Computed values

## Zr₃N₂S [P6₃/mmc], Se on the S site, 1 of 6 replaced
DFT-HSE06 results
density of states within about 0.4 eV of the Fermi energy: 0.218 states/eV per atom

## ordered ZrNCl₀.₅I₀.₅ [Pmm2]
HSE06+D3 results
V/N: 22 Å^3/atom

## CdHg₂SSe₂ [Cmc2₁], (100) surface plane, film thickness 6.4 Å
DFT-r2SCAN results
VBM depth below vacuum: 6.1 eV

## La6GeSe5 [C2/m]
HISS results
computed energy gap: 0.0 eV

## Mg₅Ni [P4/mmm]
PET-OMat-S (machine-learned potential) results
V/N: 20 Å^3/atom

## RuRh₂Pt [I4̄m2], (100) surface plane, film thickness 5.7 Å
HSE03 results
density of states within about 0.2 eV of the Fermi energy: 1.175 states/eV per atom

## YAgSnTe₃ [P2₁/m], (010) surface plane, film thickness 8.5 Å
DFT-HSE06 results
electron affinity χ: 4.1 eV

## Ti4SiCN [Cmc21]
PET-OMAD-S (machine-learned potential) results
V/N: 12 Å^3/atom

## Sc₃SiSe₂ [C2/c]
DFT-PBEsol results
remark: without LO-TO splitting
highest optical phonon frequency at Γ: 352 cm^-1

## NbTe4 [P4/mcc], (100) surface, 13.0 Å film
DFT-HSE06 results
computed energy gap: 0.0 eV
measured: bulk NbTe4 (P4/mcc): band gap 0 eV (metallic, no gap)

## Cu2VS4, sheet
BEEF-vdW results
density of states within about 0.4 eV of the Fermi energy: 0.622 states/eV per atom
electron spin polarization in an energy window around E_F: -19.15 %
highest spin moment of any atom: 0.148 μ_B

## A15 Ti₃Ir, Mg on the Ir site, 25% Mg doping
DFT (LDA) results
density of states within about 0.4 eV of the Fermi energy: 1.426 states/eV per atom